Computed values

crystal, space group, system, theory, remark, result
cubic Sc2O3, Ia-3, "interstitial H, net spin 0 μB at charge +1 and 1 μB at charge 0", DD-r²SCAN, "one charge is never the lowest (negative U); the carrier changes its orbital on the way; one vibration describes it poorly; other motions may carry the capture; from an extrapolated curve; such barriers missed their lab check, and real ones can be far lower", "ΔE_b for h⁺ capture (Marcus), initial charge state 0 0.08 eV"
cubic TeZn, F4̄3m, "Sb atom occupying a Zn lattice site, spin-polarized, total moment 0 μB at charge state +1 and 1 μB at charge state 0", DD-r²SCAN, "other motions may carry the capture; one vibration describes it poorly; such barriers missed their lab check, and real ones can be far lower", "ΔE_b for h⁺ capture (Marcus), initial charge state 0 0.15 eV"
zinc-blende GaAs, F-43m, "Be on Ga's site next to a vacancy of As, net spin 0 μB at charge 0 and 1 μB at charge -1, in a metastable form at charge 0", DD-r²SCAN, "one charge is never the lowest (negative U); other motions may carry the capture; such barriers missed their lab check, and real ones can be far lower", "ΔE_b for h⁺ capture (Marcus), initial charge state -1 0.21 eV"
wurtzite GaN, P63mc, "Be on Ga's site next to Mg on Ga's site, net spin 1 μB at charge +1 and 0 μB at charge 0", DFT (r2SCAN), "one charge is never the lowest (negative U); the spin is unsure; one charge would lose its carrier to a band; from an extrapolated curve; such barriers missed their lab check, and real ones can be far lower", "Marcus barrier for electron capture in charge state +1 0.47 eV; ΔE_b for hole capture, q = 0 (classical, from potential energy curves along the configuration coordinate) 0.31 eV; ΔE_b for h⁺ capture (Marcus), initial charge state 0 0.32 eV"